First-principles data

HSE06@PBE run on sodium metatantalate (No. 127), at 8 gigapascals finished: computed minimum direct band gap = 4.670 eV [experimental value: NaTaO3 (perovskite, Pnma) at ambient pressure: band gap 4.0 eV (approximate)]
HSEsol run on Pb8Se7Te (No. 12) finished: computed minimum direct band gap = 0.717 eV